Calculated properties

r²SCAN predicts that Np2Ni3P4 [P-4m2] has a G-modulus of 81 GPa and an E-modulus of 202 GPa.
r²SCAN gives Ag2 O11 Ta4 [R-3c] a G-modulus of 46 GPa and an E-modulus of 128 GPa.
GGA-PBEsol gives Cu2 Ga1 Sr1 [R-3m] a G-modulus of 29 GPa and an E-modulus of 75 GPa.
r2SCAN+rVV10 gives Th3GeTe2 [Fddd] a G-modulus of 31 GPa and an E-modulus of 82 GPa.
r²SCAN predicts that Hf3CuN [Cmcm] has a G-modulus of 93 GPa and an E-modulus of 236 GPa.
r²SCAN predicts that ScCu2Si2 [I4/mmm] has a G-modulus of 74 GPa and an E-modulus of 188 GPa.
r2SCAN+U predicts that K2CoV2O7 [P-421m] has a G-modulus of 19 GPa and an E-modulus of 49 GPa.
r2SCAN+rVV10 gives Bi3 In4 Pb1 [I4/mcm] a G-modulus of 12 GPa and an E-modulus of 32 GPa.
r²SCAN gives Bi4 Hg1 Pd6 Sr1 [P-1] a G-modulus of 12 GPa and an E-modulus of 34 GPa.
r2SCAN+rVV10 gives NaCl-type neodymium monobismuthide a G-modulus of 34 GPa and an E-modulus of 85 GPa.
r²SCAN predicts that KHg2-type SrAl2 has a G-modulus of 37 GPa and an E-modulus of 87 GPa.
r2SCAN+U predicts that Fe1 Ni7 O48 Ta16 [C2/m] has a G-modulus of 94 GPa and an E-modulus of 246 GPa.
r²SCAN predicts that Hf2Ta2VAlC4 [P63/mmc] has a G-modulus of 160 GPa and an E-modulus of 384 GPa.
r²SCAN predicts that Hf3 N1 Zr1 [Pmn21] has a G-modulus of 74 GPa and an E-modulus of 187 GPa.
r2SCAN+rVV10 gives NbON (niobium(V) oxynitride) [I41md] a G-modulus of 62 GPa and an E-modulus of 169 GPa.
r²SCAN predicts that Sr2RhO4 (distrontium rhodate) [I41/acd] has a G-modulus of 59 GPa and an E-modulus of 153 GPa.
GGA-PBEsol gives C15 YIr2 [Fd-3m] a G-modulus of 97 GPa and an E-modulus of 252 GPa.
r²SCAN gives Cu4 Te4 Zr1 [I-42m] a G-modulus of 29 GPa and an E-modulus of 74 GPa.
r²SCAN predicts that Fe3Sn [Pm-3m] has a G-modulus of 67 GPa and an E-modulus of 174 GPa.
r²SCAN predicts that Ag4 La3 Si4 [Immm] has a G-modulus of 47 GPa and an E-modulus of 119 GPa.
r²SCAN predicts that Hf2GeP [P63/mmc] has a G-modulus of 74 GPa and an E-modulus of 188 GPa.
r²SCAN predicts that TmNiSb [F-43m] has a G-modulus of 68 GPa and an E-modulus of 167 GPa.
r2SCAN+rVV10 gives Mn1 Ni7 [Fm-3m] a G-modulus of 108 GPa and an E-modulus of 277 GPa.
r²SCAN gives Zr6Ti12O [R-3m] a G-modulus of 44 GPa and an E-modulus of 116 GPa.
r²SCAN gives Al1 Cu2 Zr2 [Cmmm] a G-modulus of 48 GPa and an E-modulus of 128 GPa.
r2SCAN+U gives Cs3Cu4Hg(SO4)8 [P1] a G-modulus of 18 GPa and an E-modulus of 47 GPa.
r²SCAN predicts that Fe1 Se2 Tl1 [C2/m] has a G-modulus of 6 GPa and an E-modulus of 16 GPa.
r²SCAN predicts that Ga2 Se2 Te1 [I41md] has a G-modulus of 19 GPa and an E-modulus of 45 GPa.
r²SCAN predicts that spinel magnesium thioaluminate has a G-modulus of 40 GPa and an E-modulus of 103 GPa.
r2SCAN+rVV10 gives Zn(C2H7ON4)(PO4) [P21/c] a G-modulus of 16 GPa and an E-modulus of 42 GPa.
r²SCAN predicts that Eu1 Y1 [P-3m1] has a G-modulus of 19 GPa and an E-modulus of 47 GPa.
r²SCAN gives Cu2ZnSiTeS3 [Cm] a G-modulus of 34 GPa and an E-modulus of 90 GPa.